DFT results

[r2SCAN] orthorhombic Au5Nb (space group Cmmm), -2.4% uniaxial strain along [001]: DOS within ~0.2 eV of EF = 0.768 states/eV per atom, energy difference ΔE with respect to the unstrained lattice = 1.196 meV per atom, stress along the uniaxial loading direction (positive for tension) = -1.086 GPa
[rMGGAC] monoclinic PtBa4P (space group P2/m), -1% biaxial strain in the (010) plane: DOS within ~0.2 eV of EF = 0.612 states/eV per atom
[r2SCAN+SOC] tetragonal Ga2SrBaGe2 (space group P4mm): DOS within ~0.2 eV of EF = 0.313 states/eV per atom
[PBEsol+SOC] monoclinic AuNi4 (space group C2/m): DOS within ~0.2 eV of EF = 1.609 states/eV per atom, largest atomic spin magnetic moment = 0.661 μB, largest magnitude of the atomic orbital moment μL = 0.057 μB
[r2SCAN+D3(BJ)] 3R-NbS2, -0.5% biaxial strain in the (0001) plane: DOS within ~0.2 eV of EF = 0.902 states/eV per atom, mean Fermi velocity ⟨vF⟩ = 2.240 10⁵ m/s, energy difference ΔE with respect to the unstrained lattice = 0.750 meV per atom, half-trace of the in-plane stress tensor (compression negative) = -1.310 GPa
[HSE06] YRuCu (space group Imma), -1% biaxial strain in the (001) plane: DOS within ~0.2 eV of EF = 0.438 states/eV per atom, energy difference ΔE with respect to the unstrained lattice = 2.264 meV per atom, half-trace of the in-plane stress tensor (compression negative) = -2.184 GPa
[HSE06] Fe3Zn (space group P4/mmm): DOS within ~0.2 eV of EF = 0.396 states/eV per atom, spin polarisation near the Fermi level = -45.98 %, largest atomic spin magnetic moment = 3.163 μB
[HISS] rhombohedral ordered Hg0.8Mg0.2S (space group R-3m) (remark: doubtful): DOS within ~0.2 eV of EF = 0.152 states/eV per atom
[HSE06] orthorhombic Pd2Ba2SiGe5 (space group Amm2): DOS within ~0.2 eV of EF = 0.307 states/eV per atom
[AM05] orthorhombic CrB4 (space group Immm), +0.8% uniaxial strain along [100]: DOS within ~0.2 eV of EF = 0.114 states/eV per atom
[HSE06] CaIn2Si2 (space group P-3m1): DOS within ~0.2 eV of EF = 0.075 states/eV per atom
[MS1] Ta4Ti3 (space group P6/mmm), on the lattice of Ta4V3: DOS within ~0.2 eV of EF = 1.223 states/eV per atom
[HSE06] orthorhombic SnAu (space group Pnma): DOS within ~0.2 eV of EF = 0.400 states/eV per atom
[HSE12s] trigonal CuNb2CS2 (space group P3m1): DOS within ~0.2 eV of EF = 0.180 states/eV per atom
[WC] TaRuAl (space group P-62m): DOS within ~0.2 eV of EF = 0.514 states/eV per atom
[HSE06] tetragonal Al4Ga3Sr2Si (space group P-4m2): DOS within ~0.2 eV of EF = 0.179 states/eV per atom
[PBEsol+SOC] tetragonal Cu2HfSc3 (space group P4/mmm): DOS within ~0.2 eV of EF = 0.950 states/eV per atom
[WC] trigonal In3NAs2 (space group P3m1): DOS within ~0.2 eV of EF = 0.135 states/eV per atom
[vdW-DF2] MnP-type PtGe (space group Pnma), +0.75% biaxial strain in the (100) plane: DOS within ~0.2 eV of EF = 0.382 states/eV per atom, energy difference ΔE with respect to the unstrained lattice = 0.757 meV per atom, half-trace of the in-plane stress tensor (compression negative) = 0.640 GPa
[r2SCAN+rVV10] orthorhombic TiSc2N2 (space group Immm), on the lattice of Sc2ZrN2: DOS within ~0.2 eV of EF = 0.607 states/eV per atom
[MS2] tetragonal InRuSc2 (space group P4/mmm), at 6 GPa: DOS within ~0.2 eV of EF = 0.343 states/eV per atom, mean Fermi velocity ⟨vF⟩ = 5.744 10⁵ m/s
[PBEsol] orthorhombic AuPtIrMn (space group Pmmm), on the lattice of TiIrPtAu: DOS within ~0.2 eV of EF = 1.010 states/eV per atom, mean Fermi velocity ⟨vF⟩ = 3.200 10⁵ m/s, spin polarisation near the Fermi level = 35.05 %, largest atomic spin magnetic moment = 3.658 μB
[OFR2] trigonal AlGa2N2P (space group P3m1): DOS within ~0.2 eV of EF = 0.073 states/eV per atom
[LDA] monoclinic GaAgRbF6 (space group C2) (remark: doubtful: the average over energy may be far from the value at the Fermi level itself, and can even change the other way): DOS within ~0.2 eV of EF = 0.877 states/eV per atom
[LDA] cubic InPd3 (space group Pm-3m): DOS within ~0.2 eV of EF = 0.808 states/eV per atom, mean Fermi velocity ⟨vF⟩ = 3.596 10⁵ m/s
[LDA] Ni3Sn-type InSc3: DOS within ~0.2 eV of EF = 1.988 states/eV per atom
[rVV10] orthorhombic Sn2PtCdO6 (space group Cmmm), +0.75% uniaxial strain along [001]: DOS within ~0.2 eV of EF = 0.077 states/eV per atom
[HSE03] trigonal La2CaTe3 (space group P-3m1), +5.4% shear strain between [0001] and [1-100]: DOS within ~0.2 eV of EF = 0.343 states/eV per atom, energy difference ΔE with respect to the unstrained lattice = 12.95 meV per atom, tangential stress = 2.342 GPa
[HSE06] tetragonal Fe2YGeSi (space group I4mm), -0.75% biaxial strain in the (001) plane (remark: doubtful: the run may have ended in a false, metastable or unconverged electronic or spin state): DOS within ~0.2 eV of EF = 0.216 states/eV per atom, spin polarisation near the Fermi level = 20.94 %, largest atomic spin magnetic moment = 1.539 μB
[HSE06] cubic Pd3Ir (space group Pm-3m): DOS within ~0.2 eV of EF = 0.840 states/eV per atom, mean Fermi velocity ⟨vF⟩ = 4.873 10⁵ m/s
[LDA] PtAlF6 (space group C2/m) (remark: doubtful: the average over energy may be far from the value at the Fermi level itself, and can even change the other way): DOS within ~0.2 eV of EF = 0.680 states/eV per atom
[HSEsol] orthorhombic InBaSi2Ge (space group Imm2), on the lattice of BaInGa2Ge: DOS within ~0.2 eV of EF = 0.356 states/eV per atom